Simulation summary

| Compound | Space group | System | Theory | Remark | Result |
|---|---|---|---|---|---|
| 4H-SiC | P63mc | interstitial B, net spin 0 μB at charge +3 and 1 μB at charge +2, in a metastable form at charge +3 | HISS | such values missed their lab check | E_rel (q = +3, from the q = +2 geometry) 0.59 eV; Huang-Rhys parameter for charge state +3, from the relaxed geometry of charge state +2 7.2; effective phonon energy at charge +3, +3/+2 configuration coordinate 78 meV; E_rel (q = +2, from the q = +3 geometry) 0.54 eV; Huang-Rhys parameter for charge state +2, from the relaxed geometry of charge state +3 6.7; effective phonon energy at charge +2, +3/+2 configuration coordinate 76 meV |
| α-Al2O3 | R-3c | interstitial C, net spin 0 μB at charge +4 and 1 μB at charge +3, in a metastable form at charge +3 | HISS | the same atoms are lower as another defect; an unsure charge correction; from an extrapolated curve; such values missed their lab check | E_rel (q = +3, from the q = +4 geometry) 2.06 eV; Huang-Rhys parameter for charge state +3, from the relaxed geometry of charge state +4 41 |
| zinc-blende Si0.5Ge0.5 | - | point defect Ni(Si), ordered alloy, total magnetic moment 1 μB for q = +1 and 2 μB for q = 0 | HISS | the same atoms are lower as another defect; the spin is unsure; such values missed their lab check | E_rel (q = +1, from the q = 0 geometry) 0.09 eV; Huang-Rhys parameter for charge state +1, from the relaxed geometry of charge state 0 6.4; effective phonon energy at charge +1, +1/0 configuration coordinate 14 meV; E_rel (q = 0, from the q = +1 geometry) 0.13 eV; Huang-Rhys parameter for charge state 0, from the relaxed geometry of charge state +1 9.6; effective phonon energy at charge 0, +1/0 configuration coordinate 13 meV |
| bixbyite In2O3 | Ia-3 | Cu on In's site, on the In site with 6 O neighbours at a mean 2.18 Å, net spin 3 μB at charge +1 and 2 μB at charge 0 | DD-r²SCAN | the spin is unsure; from an extrapolated curve; such values missed their lab check | E_rel (q = +1, from the q = 0 geometry) 0.91 eV; Huang-Rhys parameter for charge state +1, from the relaxed geometry of charge state 0 30 |
| wurtzite GaN | - | point defect Rh(Ga), μ_tot(q = +2) = 0 μB, μ_tot(q = +1) = 1 μB | DD-r²SCAN | such values missed their lab check | E_rel (q = +2, from the q = +1 geometry) 0.60 eV; Huang-Rhys parameter for charge state +2, from the relaxed geometry of charge state +1 13; effective phonon energy at charge +2, +2/+1 configuration coordinate 41 meV; E_rel (q = +1, from the q = +2 geometry) 0.65 eV; Huang-Rhys parameter for charge state +1, from the relaxed geometry of charge state +2 14; effective phonon energy at charge +1, +2/+1 configuration coordinate 42 meV |
| cubic AsB | - | point defect Va(B), μ_tot(q = -1) = 2 μB, μ_tot(q = -2) = 1 μB | HISS | the spin is unsure; such values missed their lab check | E_rel (q = -1, from the q = -2 geometry) 0.15 eV; Huang-Rhys parameter for charge state -1, from the relaxed geometry of charge state -2 6.6; effective phonon energy at charge -1, -1/-2 configuration coordinate 22 meV; E_rel (q = -2, from the q = -1 geometry) 0.15 eV; Huang-Rhys parameter for charge state -2, from the relaxed geometry of charge state -1 6.3; effective phonon energy at charge -2, -1/-2 configuration coordinate 23 meV |
| ordered In0.75Al0.25As | P-43m, cubic | point defect Ni(i), atomically ordered alloy | r²SCAN+rVV10 with HSE06 band edges | a lower state may be missing; unreliable, as a larger cell changes the relaxation energy greatly | E_rel (h⁺ capture at q = 0) 0.15 eV; mean energy of the phonons coupled to hole capture by a centre of charge 0 24 meV |
| CuAu-I ordered In0.5Ga0.5As | P-4m2, tetragonal | point defect Va(Ga), μ_tot(q = -1) = 0 μB, μ_tot(q = -2) = 1 μB | DD-r²SCAN | the spin is unsure; may be a broken-symmetry spin state; such values missed their lab check | E_rel (q = -1, from the q = -2 geometry) 0.10 eV; Huang-Rhys parameter for charge state -1, from the relaxed geometry of charge state -2 11; effective phonon energy at charge -1, -1/-2 configuration coordinate 8 meV; E_rel (q = -2, from the q = -1 geometry) 0.22 eV; Huang-Rhys parameter for charge state -2, from the relaxed geometry of charge state -1 23; effective phonon energy at charge -2, -1/-2 configuration coordinate 9 meV |
| m-HfO2 | - | point defect Ag(i), μ_tot(q = +1) = 0 μB, μ_tot(q = 0) = 1 μB | r2SCAN | one charge is never the lowest (negative U); from an extrapolated curve; such values missed their lab check | E_rel (q = 0, from the q = +1 geometry) 0.84 eV; Huang-Rhys parameter for charge state 0, from the relaxed geometry of charge state +1 24 |
| monoclinic ZrO2 | P21/c | Ge on Zr's site, net spin 1 μB at charge +1 and 0 μB at charge 0 | r2SCAN | from an extrapolated curve; such values missed their lab check | E_rel (q = +1, from the q = 0 geometry) 0.61 eV; Huang-Rhys parameter for charge state +1, from the relaxed geometry of charge state 0 14 |
| diamond-cubic Ge | Fd-3m, cubic | point defect Ge(i), μ_tot(q = +2) = 0 μB, μ_tot(q = +1) = 1 μB | r2SCAN | one charge is never the lowest (negative U); one charge would lose its carrier to a band; such values missed their lab check | E_rel (q = +2, from the q = +1 geometry) 0.93 eV |
| wurtzite AlN | - | point defect Ge(Al), μ_tot(q = +1) = 0 μB, μ_tot(q = 0) = 1 μB | DD-r²SCAN | one charge is never the lowest (negative U); from an extrapolated curve; such values missed their lab check | E_rel (q = 0, from the q = +1 geometry) 1.46 eV; Huang-Rhys parameter for charge state 0, from the relaxed geometry of charge state +1 30 |
| α-quartz O2Si | P3221, trigonal | Ga(Si)-H(i) associate, μ_tot(q = 0) = 0 μB, μ_tot(q = -1) = 1 μB | r2SCAN | it has rearranged away from the named sites; one charge is never the lowest (negative U); from an extrapolated curve; such values missed their lab check | E_rel (q = -1, from the q = 0 geometry) 2.49 eV |
| GaInO4Zn | P2/m, monoclinic | Va(Ga)-Va(O) associate, with an ordered cation distribution, O site with local environment 2 Ga + 2 Zn, mean neighbour distance 2.03 Å, net spin moment 1 μB when the charge is +2 and 2 μB when it is +1, in a metastable geometry when it is +1 | HSE06 | one charge is never the lowest (negative U); one charge would lose its carrier to a band; such values missed their lab check | E_rel (q = +2, from the q = +1 geometry) 1.35 eV; Huang-Rhys parameter for charge state +2, from the relaxed geometry of charge state +1 52; effective phonon energy at charge +2, +2/+1 configuration coordinate 23 meV; effective phonon energy at charge +1, +2/+1 configuration coordinate 19 meV; spectral width of the emission at T = 0 K (h⁺ capture, initial q = +1) 0.51 eV |
| diamond cubic Si | Fd-3m | vacancy of Si, net spin 1 μB at charge +1 and 0 μB at charge 0 | HISS | the spin is unsure; a lower electronic state was found; may be wrong, to judge by measurements; from an extrapolated curve; such values missed their lab check | E_rel (q = +1, from the q = 0 geometry) 0.60 eV; Huang-Rhys parameter for charge state +1, from the relaxed geometry of charge state 0 36 |
| C | Fd-3m | Fe on C's site, net spin 0 μB at charge 0 and 1 μB at charge -1 | HISS | such values missed their lab check | E_rel (q = 0, from the q = -1 geometry) 0.31 eV; Huang-Rhys parameter for charge state 0, from the relaxed geometry of charge state -1 5.8; effective phonon energy at charge 0, 0/-1 configuration coordinate 52 meV; E_rel (q = -1, from the q = 0 geometry) 0.28 eV; Huang-Rhys parameter for charge state -1, from the relaxed geometry of charge state 0 5.4; effective phonon energy at charge -1, 0/-1 configuration coordinate 52 meV |
| ordered Hf0.5Zr0.5O2 | Pc, monoclinic | point defect Ga(Hf), μ_tot(q = -1) = 0 μB, μ_tot(q = -2) = 1 μB | r2SCAN | one charge is never the lowest (negative U); one charge would lose its carrier to a band; such values missed their lab check | E_rel (q = -1, from the q = -2 geometry) 1.16 eV; Huang-Rhys parameter for charge state -1, from the relaxed geometry of charge state -2 30; effective phonon energy at charge -1, -1/-2 configuration coordinate 33 meV; effective phonon energy at charge -2, -1/-2 configuration coordinate 25 meV |
| MgO | Fm-3m | P on O's site, net spin 0 μB at charge +5 and 1 μB at charge +4 | DD-r²SCAN | it has rearranged away from the named sites; one charge is never the lowest (negative U); an unsure charge correction; such values missed their lab check | E_rel (q = +5, from the q = +4 geometry) 3.52 eV; E_rel (q = +4, from the q = +5 geometry) 2.24 eV |
| β-Ga2O3 | C2/m | Ag on Ga's site, on the Ga site with 6 O neighbours at a mean 2.00 Å, net spin 0 μB at charge +2 and 1 μB at charge +1 | HSE06 | such values missed their lab check | E_rel (q = +2, from the q = +1 geometry) 0.89 eV; Huang-Rhys parameter for charge state +2, from the relaxed geometry of charge state +1 18; effective phonon energy at charge +2, +2/+1 configuration coordinate 42 meV; E_rel (q = +1, from the q = +2 geometry) 0.98 eV; Huang-Rhys parameter for charge state +1, from the relaxed geometry of charge state +2 22; effective phonon energy at charge +1, +2/+1 configuration coordinate 37 meV |
| beta-Si3N4 | P63/m | Si on N's site next to a vacancy of N, on the N site with 3 Si neighbours at a mean 1.73 Å and the N site with 3 Si neighbours at a mean 1.74 Å, net spin 1 μB at charge +3 and 0 μB at charge +2 | DD-r²SCAN | the pair isn't bound at some charges; such values missed their lab check | E_rel (q = +3, from the q = +2 geometry) 0.69 eV; Huang-Rhys parameter for charge state +3, from the relaxed geometry of charge state +2 12; effective phonon energy at charge +3, +3/+2 configuration coordinate 48 meV; E_rel (q = +2, from the q = +3 geometry) 0.75 eV; Huang-Rhys parameter for charge state +2, from the relaxed geometry of charge state +3 12; effective phonon energy at charge +2, +3/+2 configuration coordinate 52 meV |